Simulation summary

Q: What does PBE0-D3(BJ) give for the gas-phase reaction Zr(MeCp)F3 → Zr(MeCp)F2 + F?
A: The reactant Zr-F distance to the leaving group is 1.914 Å, the total Wiberg-Mayer bond index to the leaving ligand is 0.81, the relaxed force constant of the bond that breaks is 364 N/m, the Bader charge of the leaving ligand in the reactant is -0.71 e and the electronic dissociation energy to frozen fragments is 654 kJ/mol.

Task: estimate the r²SCAN result for W on Sn's site in rutile SnO2 [P42/mnm] (charge +2).
Answer: on-site spring constant k_min of tungsten in the most compliant direction 27.5 eV/Å², intermediate principal value of the onsite force-constant tensor Φii of the tungsten atom 31.9 eV/Å² and on-site spring constant k_max of tungsten in the direction of greatest stiffness 42.6 eV/Å²

Q: What does transition-state theory on rev-vdW-DF2//r2SCAN+rVV10 give for the reaction MoCl5 → MoCl5* (between the inhibitors) at a full inhibitor layer of bis(dimethylamino)dimethylsilane (bound by SiMe2(NMe2)2 + H* → SiC4H12N* + C2H7N; 1.8 per nm²) on a-Al2O3 with a surface OH coverage of 7.2 per nm² (10 Pa gas pressure, 1.11 nm² cell) (remark: not checked against measurements; from a constrained structure, not a true saddle; one patch of a glass that a learned potential made; the product can fall back, so it assumes a further step that takes 1 s; the slab has a lower form; the top may be a constrained point on the way into the layer; with estimated vibrations)?
A: The common logarithm of the net per-site reaction rate in s⁻¹ at 250 °C, competition from other reactions ignored is -2.5, the common logarithm of the net per-site reaction rate in s⁻¹ at 400 °C, competition from other reactions ignored is -5.4 and the common logarithm of the net per-site reaction rate in s⁻¹ at 550 °C, competition from other reactions ignored is -7.2.

Q: What does harmonic transition-state theory on r2SCAN+rVV10//rev-vdW-DF2 give for the reaction Mo(N(CH3)2)(NH3)* → Mo(N(CH3)2)* + NH3* on Mo/N-terminated β-Mo2N(001) (remark: the same calculation in rev-vdW-DF2 missed its lab check on barriers; the program warned about an electronic state)?
A: The log10 of the site-normalized backward rate constant in s⁻¹ at unit coverages, 300 °C is 7.4.